Calculated properties

AuCuSn2 (R3, #146), neutral copper-site vacancy (site 2 of 3), vs. pure elements, 24 atoms/cell by PET-MAD-S 1.6 (machine-learned potential) → formation energy E_f 0.36 eV
GeO4Si (Pmmm, #47), neutral silicon-site vacancy (site 1 of 2), vs. pure elements, 36 atoms/cell by SevenNet-l3i5 (machine-learned potential) → formation energy E_f 13.86 eV
H2O2Zn, neutral oxygen-site vacancy in a sheet, vs. pure elements, 35 atoms/cell by SevenNet-l3i5+D3(BJ) (machine-learned potential) → formation energy E_f 3.57 eV
CHfN3Ti3 (P4/mmm, #123), neutral hafnium on the titanium site (next to 6 N), vs. pure elements, 32 atoms/cell by PET-OMAD-S (machine-learned potential) → formation energy E_f -0.10 eV
Hf3ZrO8 (I-42m), neutral Li interstitial, 24-atom cell, from the pure elements by PBEsol → formation energy E_f 1.85 eV
STeW (P-6m2, #187), neutral tungsten-site vacancy (next to 6 Te), 24-atom supercell at -1.2% equibiaxial strain parallel to (0001), pure elements as reservoirs by MACE-MPA-0+D3(BJ) (machine-learned potential) → formation energy E_f 0.82 eV
Mo2S2SeTe (P3m1, #156), neutral selenium-site vacancy, vs. pure elements, 24 atoms/cell by MACE-MPA-0+D3(BJ) (machine-learned potential) → formation energy E_f 2.83 eV
LaNbO4 (I41/a), neutral La vacancy, 24-atom cell, from the pure elements by PBEsol → formation energy E_f 14.83 eV
chalcopyrite GeP2Zn (I-42d, #122), neutral phosphorus-site vacancy, vs. pure elements, 32 atoms/cell by PBEsol (remark: doubtful) → formation energy E_f 2.12 eV
AlBNP (R3m, #160), neutral aluminum on the phosphorus site, vs. pure elements, 28 atoms/cell by LDA (remark: doubtful: it includes the strain energy of another functional's geometry) → formation energy E_f 3.94 eV
AlAs2Ga2Sb (Imm2, #44), neutral aluminum-site vacancy, vs. pure elements, 30 atoms/cell by LDA → formation energy E_f 2.47 eV
Ge3O8Si (C2, #5), neutral oxygen-site vacancy (site 4 of 4), vs. pure elements, 24 atoms/cell by WC (remark: doubtful: it includes the strain energy of another functional's geometry) → formation energy E_f 3.82 eV
Ge9Si7 (Pm), neutral Ge vacancy (site 8 of 9), 32-atom cell, Ge-rich by r2SCAN (remark: doubtful: it includes the strain energy of another functional's geometry) → formation energy E_f 3.12 eV
Mg2STe (P-4m2, #115), neutral magnesium interstitial, vs. pure elements, 32 atoms/cell by PBE → formation energy E_f 1.95 eV
S3SeSnTi (P3m1, #156), neutral sulfur-site vacancy (site 2 of 3), vs. pure elements, 24 atoms/cell by PET-OMat-S (machine-learned potential) (remark: doubtful: it includes the strain energy of another functional's geometry) → formation energy E_f 2.31 eV
β-Cl3Ti (P63/mcm, #193), neutral interstitial carbon atom, supercell size: 24 atoms, chemical potential limit: Ti-rich by PET-OMat-S (machine-learned potential) (remark: doubtful: it includes the strain energy of another functional's geometry) → formation energy E_f 3.88 eV
CdPbSeTe (R3m, #160), neutral cadmium-site vacancy, vs. pure elements, 28 atoms/cell by PBEsol (remark: doubtful) → formation energy E_f 1.45 eV
AsGaInSb (Pmm2, #25), neutral arsenic interstitial, vs. pure elements, 32 atoms/cell by LDA (remark: doubtful: it includes the strain energy of another functional's geometry) → formation energy E_f 1.88 eV
NiAs-type BiPt, neutral platinum-site vacancy, supercell size: 32 atoms, chemical potential limit: Pt-rich by PET-OMat-S (machine-learned potential) → formation energy E_f 0.68 eV
CGeSi2 (P1, #1), neutral carbon-site vacancy (site 2 of 3), vs. pure elements, 36 atoms/cell by PW91 (remark: doubtful: it includes the strain energy of another functional's geometry) → formation energy E_f 1.51 eV
MoSe4W (P-6m2, #187), neutral tungsten-site vacancy, vs. pure elements, 24 atoms/cell by vdW-DF (remark: doubtful: it includes the strain energy of another functional's geometry) → formation energy E_f 3.66 eV
6H-CGe, neutral carbon on the germanium site (site 1 of 3), supercell size: 36 atoms, chemical potential limit: C-rich by rev-vdW-DF2 (remark: doubtful: it includes the strain energy of another functional's geometry) → formation energy E_f 3.28 eV
Ir3O8Rh (Cmmm, #65), neutral rhodium on the iridium site (site 1 of 2), vs. pure elements, 24 atoms/cell by RPBE (remark: doubtful: it includes the strain energy of another functional's geometry) → formation energy E_f -0.20 eV
RuB2 (Pmmn), neutral B interstitial, 24-atom cell, B-rich by WC (remark: doubtful: it includes the strain energy of another functional's geometry) → formation energy E_f 2.76 eV